Simulation summary

Calculations on Al on Ti's site in rutile TiO2 (P42/mnm) (charge +1, spin 1, about Cs symmetry, nucleus: Ti with 6 O at 1.84 to 2.15 Å, 2.15 Å from the atom with the most spin, mean of 2 alike) with r2SCAN on HSE06 geometries yield a quadrupole coupling eQVzz/h of ⁴⁷Ti of -16.0 MHz and a net spin on the atom (in its Voronoi cell) of -0.022 electrons.